Calculated properties

formula; symmetry; method; c-axis resistivity–mean free path product [10⁻¹⁶ Ω m²]
ZrInSi2; #123; r²SCAN; 8.488